Computed values

## Sn5Pb4Si3 in P3m1, -1.5% biaxial strain in the (11-20) plane
HSE06 hybrid DFT results
density of electronic states g(E) within roughly 0.4 eV on either side of the Fermi level: 0.119 states/eV per atom

## CdAgCsSe2 in I-4m2, tetragonal
HSE06 hybrid DFT results
computed energy band gap: 1.74 eV

## HgIrBa2N in P4/mmm, tetragonal
DFT (PBEsol) results
computed energy band gap: 0.00 eV

## Bi8O8Te3S in P4/mmm, tetragonal
DFT (PBEsol) results
average volume per atom: 19.3 Å3/atom

## HfTiF6 in Fm-3m
r2SCAN meta-GGA results
density of electronic states g(E) within roughly 0.2 eV on either side of the Fermi level: 0.777 states/eV per atom
degree of spin polarisation around EF: 100 %
highest spin magnetic moment among all atomic sites: 1.626 Bohr magnetons

## CuCd5O6 in P31m, trigonal
DFT (PBEsol) results
average volume per atom: 15.2 Å3/atom

## HfGeN2O in Cc
HSE06 hybrid DFT results
average volume per atom: 17.0 Å3/atom

## PtRhFe in I4mm, tetragonal, +3.6% shear strain between [001] and [100]
DFT (PBEsol) results
remark: not the ground state
density of electronic states g(E) within roughly 0.2 eV on either side of the Fermi level: 1.317 states/eV per atom
average band velocity magnitude at EF: 3.409 10⁵ m/s
degree of spin polarisation around EF: 24.98 %
highest spin magnetic moment among all atomic sites: 2.601 Bohr magnetons
strain energy Es: 7.440 meV/atom
shear stress: 4.999 GPa

## Se in C2/c, at 2 GPa
r²SCAN+D3(BJ) results
orientationally averaged effective hole mass (harmonic average): 0.314 mₑ
observed: Se (trigonal, P3121) at ambient pressure: hole mass 1.4 m_e (density-of-states)

## CsK2InBr4 in I4/mmm, at 2 GPa
r²SCAN-L results
average volume per atom: 35.6 Å3/atom

## SnPb3Te3S in Cm, monoclinic
HSE06 hybrid DFT results
computed energy band gap: 0.92 eV

## Ag2NiPd9 in P4/mmm, tetragonal, -1% biaxial strain in the (001) plane
r2SCAN meta-GGA results
remark: doubtful: the k-mesh, or the interpolation on it, may be too coarse
total magnetic moment per atom: 0.25 μB/atom

## NbBaB4 in P6/mmm, hexagonal, on the lattice of CaNbB4
DFT-LDA results
computed energy band gap: 0.00 eV

## C5H9NO6S in P-1, -1.5% uniaxial strain along [001]
rVV10 results
remark: doubtful
CBM effective mass: 3.92 mₑ

## Ca3SO6 in R-3, rhombohedral, on the lattice of Ca3SeO6
TASK results
CBM effective mass: 0.99 mₑ

## cubic PbBaO3
OFR2 results
computed energy band gap: 0.00 eV

## NiNb2HfSi4 in Pm, monoclinic
MACE-MPA-0 (machine-learned potential) results
formation energy: -0.53 eV/atom

## Bi2InS4Cl in C2/m
DSH results
computed minimum vertical band gap: 2.615 eV

## CoFe3Ni4 in P4/mmm, +3% shear strain between [100] and [001]
SOGGA results
density of electronic states g(E) within roughly 0.2 eV on either side of the Fermi level: 0.753 states/eV per atom
degree of spin polarisation around EF: -45.34 %
highest spin magnetic moment among all atomic sites: 2.523 Bohr magnetons

## CoMnSe2 in P-4m2, tetragonal
HSE06 hybrid DFT results
remark: doubtful
computed energy band gap: 0.41 eV

## Co4RuNb in F-43m, cubic
rMS-RPBEl results
formation energy: -0.11 eV/atom

## Ti4Zr2NbTaAs4 in Amm2, orthorhombic
MACE-MPA-0 (machine-learned potential) results
remark: without LO-TO splitting
highest-frequency Γ mode without LO–TO splitting: 320 1/cm

## Mg6OsS6O2 in I4/mmm
TM results
average volume per atom: 16.5 Å3/atom

## Ru4RhNi in P3m1, at 2.5 GPa
r2SCAN meta-GGA results
lattice constant a: 2.676 angstrom
lattice parameter c: 12.59 angstrom
ρ_calc: 12.03 g/cm3
mean nearest-neighbour distance: 2.579 angstrom
shortest bond length from Rh to its first coordination sphere: 2.639 angstrom
longest Rh bond length in the first coordination shell: 2.690 angstrom